First-principles data

formula, symmetry, system, theory, remark, ¹⁷⁷Hf isotropic hyperfine parameter a_iso [MHz], ¹⁷⁷Hf anisotropic hyperfine parameter b (A∥ = a + 2b) [MHz]
monoclinic hafnium oxide, -, "molybdenum atom occupying a hafnium lattice site (Mo(Hf)), charge +1, spin 1/2, about C1 symmetry, nucleus: Hf with 7 O at 2.03 to 2.24 Å, 3.29 Å from the atom with the most spin", HSE06, hardly checked against measurements for such a metal; the isotropic part lacks core polarization, 9.05, 0.51
hafnium silicate, "I41/amd, tetragonal", "phosphorus atom occupying a silicon lattice site (P(Si)), charge 0, spin 1/2, about C2 symmetry, nucleus: Hf with 8 O at 2.11 to 2.30 Å, 3.01 Å from the atom with the most spin, mean of 2 alike", DD-PBE0 on HSE06 geometries, this charge is never the stable one; the isotropic part lacks core polarization, -3.48, 0.45
HfZrO4, Pc, "interstitial N, polar orthorhombic phase, Hf and Zr in alternate (001) planes, charge -2, spin 1/2, about C1 symmetry, nucleus: Hf with 7 O at 2.06 to 2.35 Å and 1 N at 2.46 Å, 2.46 Å from the atom with the most spin", r2SCAN on HSE06 geometries, this charge is never the stable one; the isotropic part lacks core polarization, 27.6, 4.71